When MoReS4 in P-6m2, No. 187 (at 1 GPa) is calculated with rev-vdW-DF2, the volume per atom is 17.3 Å3/atom.